DFT results

δ-Pd$_{2}$Al$_{3}$, r2SCAN structure
functional: r²SCAN + Boltzmann transport with a constant mean free path
remark: this method missed its lab check
apparent carrier density from the size of the mean Hall coefficient at 295 K: 2.61 ×10²² cm⁻³
Hall mobility at 295 K per nm of mean free path: 1.64 cm²/(V s)

Chevrel-phase TlMo$_{6}$S$_{8}$, r2SCAN structure
functional: PBEsol + Boltzmann transport with a constant mean free path
remark: the same calculation in r2SCAN missed its lab check
apparent carrier density from the size of the mean Hall coefficient at 295 K: 1.74 ×10²² cm⁻³
Hall mobility at 295 K per nm of mean free path: 0.920 cm²/(V s)

B2 YAl, r2SCAN structure
functional: LAK + Boltzmann transport with a constant mean free path
remark: the same calculation in r2SCAN missed its lab check
apparent carrier density from the size of the mean Hall coefficient at 295 K: 2.16 ×10²² cm⁻³
Hall mobility at 295 K per nm of mean free path: 1.14 cm²/(V s)

orthorhombic Rh$_{2}$Sb (Pnma), r2SCAN structure, axes b < a < c
functional: PBEsol + Boltzmann transport with a constant mean free path
remark: the same calculation in r2SCAN missed its lab check
apparent carrier density from the size of the mean Hall coefficient at 295 K: 1.40 ×10²² cm⁻³
Hall mobility at 295 K per nm of mean free path: 2.04 cm²/(V s)

orthorhombic Y$_{2}$Ni$_{2}$In (Cmmm), r2SCAN structure, axes c < a < b
functional: r²SCAN + Boltzmann transport with a constant mean free path
remark: this method missed its lab check; the bands' parts of the mean Hall coefficient nearly cancel, so unequal scattering could change even its sign; so anisotropic that a polycrystal's value can lie far from the mean
apparent carrier density from the size of the mean Hall coefficient at 295 K: 8.89 ×10²² cm⁻³
Hall mobility at 295 K per nm of mean free path: 0.488 cm²/(V s)

orthorhombic CaPdSn (Pnma), r2SCAN structure, axes b < a < c
functional: HSE06 + Boltzmann transport with a constant mean free path
remark: the same calculation in r2SCAN missed its lab check
apparent carrier density from the size of the mean Hall coefficient at 295 K: 2.74 ×10²² cm⁻³
Hall mobility at 295 K per nm of mean free path: 1.11 cm²/(V s)

hexagonal LaZn$_{5}$ (P6/mmm), r2SCAN structure
functional: r²SCAN + spin-orbit coupling + Boltzmann transport with a constant mean free path
remark: the same calculation in r2SCAN missed its lab check
apparent carrier density from the size of the mean Hall coefficient at 295 K: 2.03 ×10²² cm⁻³
Hall mobility at 295 K per nm of mean free path: 1.76 cm²/(V s)

trigonal Pd$_{13}$Tl$_{9}$ (P-3m1), r2SCAN structure
functional: HSE06 + Boltzmann transport with a constant mean free path
remark: the same calculation in r2SCAN missed its lab check
apparent carrier density from the size of the mean Hall coefficient at 295 K: 1.90 ×10²² cm⁻³
Hall mobility at 295 K per nm of mean free path: 1.26 cm²/(V s)

tetragonal Pd$_{5}$InSe (P4/mmm), r2SCAN structure
functional: PBEsol + Boltzmann transport with a constant mean free path
remark: the same calculation in r2SCAN missed its lab check
apparent carrier density from the size of the mean Hall coefficient at 295 K: 1.59 ×10²² cm⁻³
Hall mobility at 295 K per nm of mean free path: 2.18 cm²/(V s)

Lu3Ru2Ge3 (Cmcm), r2SCAN structure, axes a < b < c
functional: r²SCAN + Boltzmann transport with a constant mean free path
remark: this method missed its lab check; so anisotropic that a polycrystal's value can lie far from the mean
apparent carrier density from the size of the mean Hall coefficient at 295 K: 0.925 ×10²² cm⁻³
Hall mobility at 295 K per nm of mean free path: 2.04 cm²/(V s)

tungsten aluminium boride MAB phase, r2SCAN structure, axes c < a < b
functional: HSE06 + Boltzmann transport with a constant mean free path
remark: the same calculation in r2SCAN missed its lab check; so anisotropic that a polycrystal's value can lie far from the mean
apparent carrier density from the size of the mean Hall coefficient at 295 K: 0.569 ×10²² cm⁻³
Hall mobility at 295 K per nm of mean free path: 4.52 cm²/(V s)

tetragonal Ca$_{2}$SnGe$_{2}$ (P4/mbm), r2SCAN structure
functional: HSE06 + Boltzmann transport with a constant mean free path
remark: the same calculation in r2SCAN missed its lab check
apparent carrier density from the size of the mean Hall coefficient at 295 K: 3.67 ×10²² cm⁻³
Hall mobility at 295 K per nm of mean free path: 0.880 cm²/(V s)

rock-salt lanthanum monosulphide, r2SCAN structure
functional: HSE06 + Boltzmann transport with a constant mean free path
remark: the same calculation in r2SCAN missed its lab check; without dispersion, so weakly bound layers or chains may lie too far apart
apparent carrier density from the size of the mean Hall coefficient at 295 K: 2.25 ×10²² cm⁻³
Hall mobility at 295 K per nm of mean free path: 2.45 cm²/(V s)

orthorhombic Li$_{4}$La$_{3}$Ge$_{4}$ (Immm), r2SCAN structure, axes a < b < c
functional: HSE06 + Boltzmann transport with a constant mean free path
remark: the same calculation in r2SCAN missed its lab check; so anisotropic that a polycrystal's value can lie far from the mean
apparent carrier density from the size of the mean Hall coefficient at 295 K: 0.827 ×10²² cm⁻³
Hall mobility at 295 K per nm of mean free path: 2.13 cm²/(V s)

tetragonal La$_{3}$Cu$_{4}$P$_{4}$O$_{2}$ (I4/mmm), r2SCAN structure
functional: HSE06 + Boltzmann transport with a constant mean free path
remark: the same calculation in r2SCAN missed its lab check; may not be converged; so anisotropic that a polycrystal's value can lie far from the mean
apparent carrier density from the size of the mean Hall coefficient at 295 K: 0.549 ×10²² cm⁻³
Hall mobility at 295 K per nm of mean free path: 3.16 cm²/(V s)

hexagonal Zr$_{5}$Sb$_{3}$P (P6$_{3}$/mcm), r2SCAN structure
functional: LAK + Boltzmann transport with a constant mean free path
remark: the same calculation in r2SCAN missed its lab check
apparent carrier density from the size of the mean Hall coefficient at 295 K: 1.23 ×10²² cm⁻³
Hall mobility at 295 K per nm of mean free path: 2.55 cm²/(V s)

LuNiAl2 (Cmcm), r2SCAN structure, axes a < c < b
functional: PBEsol + Boltzmann transport with a constant mean free path
remark: the same calculation in r2SCAN missed its lab check; so anisotropic that a polycrystal's value can lie far from the mean
apparent carrier density from the size of the mean Hall coefficient at 295 K: 2.19 ×10²² cm⁻³
Hall mobility at 295 K per nm of mean free path: 1.72 cm²/(V s)

tetragonal NaBi (P4/mmm), r2SCAN structure
functional: HSE06 + Boltzmann transport with a constant mean free path
remark: the same calculation in r2SCAN missed its lab check; without dispersion, so weakly bound layers or chains may lie too far apart; the lattice has imaginary phonons at 295 K in one or more functionals; so anisotropic that a polycrystal's value can lie far from the mean
apparent carrier density from the size of the mean Hall coefficient at 295 K: 3.46 ×10²² cm⁻³
Hall mobility at 295 K per nm of mean free path: 1.41 cm²/(V s)

tetragonal HfCo$_{2}$Si$_{2}$ (I4/mmm), r2SCAN structure
functional: HSE06 + Boltzmann transport with a constant mean free path
remark: the same calculation in r2SCAN missed its lab check
apparent carrier density from the size of the mean Hall coefficient at 295 K: 30.3 ×10²² cm⁻³
Hall mobility at 295 K per nm of mean free path: 0.151 cm²/(V s)

tetragonal Ti$_{2}$ReB$_{2}$ (P4/mbm), r2SCAN structure
functional: LAK + Boltzmann transport with a constant mean free path
remark: the same calculation in r2SCAN missed its lab check; so anisotropic that a polycrystal's value can lie far from the mean
apparent carrier density from the size of the mean Hall coefficient at 295 K: 4.21 ×10²² cm⁻³
Hall mobility at 295 K per nm of mean free path: 0.790 cm²/(V s)

tetragonal Pt$_{5}$GaP (P4/mmm), r2SCAN structure
functional: LAK + Boltzmann transport with a constant mean free path
remark: the same calculation in r2SCAN missed its lab check; the lattice has imaginary phonons at 295 K in one or more functionals
apparent carrier density from the size of the mean Hall coefficient at 295 K: 1.10 ×10²² cm⁻³
Hall mobility at 295 K per nm of mean free path: 1.54 cm²/(V s)

hexagonal caesium graphite (P6/mmm), r2SCAN structure
functional: r²SCAN + Boltzmann transport with a constant mean free path
remark: this method missed its lab check; so anisotropic that a polycrystal's value can lie far from the mean
apparent carrier density from the size of the mean Hall coefficient at 295 K: 1.22 ×10²² cm⁻³
Hall mobility at 295 K per nm of mean free path: 2.31 cm²/(V s)

B2 HfOs, r2SCAN structure
functional: r²SCAN + spin-orbit coupling + Boltzmann transport with a constant mean free path
remark: the same calculation in r2SCAN missed its lab check
apparent carrier density from the size of the mean Hall coefficient at 295 K: 0.998 ×10²² cm⁻³
Hall mobility at 295 K per nm of mean free path: 2.01 cm²/(V s)

tetragonal LaRh$_{2}$P$_{2}$ (P4/nmm), r2SCAN structure
functional: PBEsol + Boltzmann transport with a constant mean free path
remark: the same calculation in r2SCAN missed its lab check; so anisotropic that a polycrystal's value can lie far from the mean
apparent carrier density from the size of the mean Hall coefficient at 295 K: 1.10 ×10²² cm⁻³
Hall mobility at 295 K per nm of mean free path: 3.03 cm²/(V s)

tetragonal YRu$_{4}$Sn$_{6}$ (I-42m), r2SCAN structure
functional: LAK + Boltzmann transport with a constant mean free path
remark: the same calculation in r2SCAN missed its lab check
apparent carrier density from the size of the mean Hall coefficient at 295 K: 1.26 ×10²² cm⁻³
Hall mobility at 295 K per nm of mean free path: 1.24 cm²/(V s)

tetragonal Ta$_{5}$Ni$_{4}$P$_{4}$ (I4/m), r2SCAN structure
functional: PBEsol + Boltzmann transport with a constant mean free path
remark: the same calculation in r2SCAN missed its lab check
apparent carrier density from the size of the mean Hall coefficient at 295 K: 3.01 ×10²² cm⁻³
Hall mobility at 295 K per nm of mean free path: 0.878 cm²/(V s)

cubic LiRh$_{2}$Ge (Fm-3m), r2SCAN structure
functional: r²SCAN + Boltzmann transport with a constant mean free path
remark: this method missed its lab check
apparent carrier density from the size of the mean Hall coefficient at 295 K: 2.09 ×10²² cm⁻³
Hall mobility at 295 K per nm of mean free path: 2.72 cm²/(V s)

alpha-LiBi, r2SCAN structure
functional: PBEsol + Boltzmann transport with a constant mean free path
remark: the same calculation in r2SCAN missed its lab check; so anisotropic that a polycrystal's value can lie far from the mean
apparent carrier density from the size of the mean Hall coefficient at 295 K: 8.01 ×10²² cm⁻³
Hall mobility at 295 K per nm of mean free path: 0.762 cm²/(V s)

cubic NaPt$_{3}$O$_{4}$ (Pm-3n), r2SCAN structure
functional: HSE06 + Boltzmann transport with a constant mean free path
remark: the same calculation in r2SCAN missed its lab check
apparent carrier density from the size of the mean Hall coefficient at 295 K: 36.2 ×10²² cm⁻³
Hall mobility at 295 K per nm of mean free path: 0.0749 cm²/(V s)

orthorhombic TaRuTe$_{4}$ (Pmn2$_{1}$), r2SCAN structure, axes a < b < c
functional: HSE06 + Boltzmann transport with a constant mean free path
remark: the same calculation in r2SCAN missed its lab check; without dispersion, so weakly bound layers or chains may lie too far apart; so anisotropic that a polycrystal's value can lie far from the mean
apparent carrier density from the size of the mean Hall coefficient at 295 K: 0.274 ×10²² cm⁻³

monoclinic Ta$_{2}$Se$_{3}$ (P2$_{1}$/m), r2SCAN structure, axes b < a < c
functional: HSE06 + Boltzmann transport with a constant mean free path
remark: the same calculation in r2SCAN missed its lab check; so anisotropic that a polycrystal's value can lie far from the mean
apparent carrier density from the size of the mean Hall coefficient at 295 K: 0.867 ×10²² cm⁻³
Hall mobility at 295 K per nm of mean free path: 1.71 cm²/(V s)

L12 Pt$_{3}$In, r2SCAN structure
functional: r²SCAN + spin-orbit coupling + Boltzmann transport with a constant mean free path
remark: the same calculation in r2SCAN missed its lab check
apparent carrier density from the size of the mean Hall coefficient at 295 K: 2.08 ×10²² cm⁻³
Hall mobility at 295 K per nm of mean free path: 2.47 cm²/(V s)